Simulation summary

Calculations on a free-standing (0001) film of 10 cation layers cut from wurtzite (P63mc) GaN (2×2 cell, with 3 × (OH⁻ added on the positive face and H⁺ added on the negative face) per 35 Å² cell) with r2SCAN+rVV10 (remark: not checked against measurements) yield a mean bond length of NH bound to 3 cations (at the polarization's positive face) of 2.05 Å, a mean Bader charge of NH bound to 3 cations (at the polarization's positive face) of -1.05 e, a mean bond length of NH2 bound to 2 cations (at the polarization's positive face) of 2.06 Å and a mean Bader charge of NH2 bound to 2 cations (at the polarization's positive face) of -0.54 e.